Simulation summary

Within DFT-r2SCAN, the neutral boron interstitial in MgAgSn (I4/mmm) (supercell of 30 atoms) is found to have a density of states N(E) averaged over approximately EF ± 0.4 eV of 0.343 states/eV per atom.

Within r²SCAN+SOC, SrScP(100) (P4/nmm) (film thickness 22.9 Å) is found to have a density of states N(E) averaged over approximately EF ± 0.2 eV of 0.753 states/eV per atom.

An oxygen substitutional on carbon (site 1 of 2) in Ti5V2C3 (R-3m) (1 in every 12 substituted) was studied in r²SCAN+D3(BJ)-ATM (remark: doubtful: the cells may differ in a second way, such as a distortion that only some of them made, so their differences needn't come from the stated change), where its density of states N(E) averaged over approximately EF ± 0.4 eV equals 0.742 states/eV per atom.

A manganese substitutional on copper in stannite Cu2ZnSnS4 (1 in every 8 substituted) was studied in DFT (LDA) (remark: doubtful: it includes the strain energy of another functional's geometry), where its substitution energy equals 0.8 eV.

ordered Hf2CoNiSi0.5Ge3.5 (Cm) was studied in DFT-r2SCAN, where its volume per atom equals 15 A^3/atom.

GeBrAt (P3m1) was studied in DFT-HSE06, where its calculated widest gap in the density of states around EF equals 2.366 eV and its calculated energy gap between occupied and unoccupied states equals 2.366 eV.

Within DFT-r2SCAN, a strontium substitutional on lanthanum in LaGe2TaO8 (I-4) (1 in every 4 substituted) (remark: doubtful: the moment doesn't fit the electron count, so bands are partly filled on this k-mesh) is found to have a total spin moment per cell of 0.553 Bohr magnetons and a maximum atom-resolved spin moment of 0.028 Bohr magnetons.

Hf2Si (P-62m) was studied in DFT-PBEsol, where its elastic tensor component C33 equals 207.8 GPa, its elastic tensor component C44 equals 103.8 GPa, its polycrystalline Poisson's ratio ν (Hill average) equals 0.252, its longitudinal sound speed in the polycrystalline material equals 4.786 km/s, its transverse sound velocity vt of the polycrystalline aggregate equals 2.758 km/s and its ΘD (elastic) equals 344.8 K.

Fr2Na3Br5 (C2/m) was studied in DFT-PBEsol, where its CBM effective mass equals 0.31 m0.

Br substituting for Se (site 2 of 3) in HfSnSSe3 (P1) (1 in 18) was studied in HSE06+D3(BJ), where its calculated widest gap in the density of states around EF equals 0.755 eV and its calculated energy gap between occupied and unoccupied states equals 0.000 eV.

Within DFT-r2SCAN, a neutral La vacancy in BaLaTe2 (P63/mmc) (32-atom cell) is found to have a density of states N(E) averaged over approximately EF ± 0.4 eV of 0.417 states/eV per atom.

Within DFT-r2SCAN, Cd substituting for Ga (4-fold site) in Ga3S4 (I41/amd) (1 in 12) is found to have a substitution energy of -0.7 eV.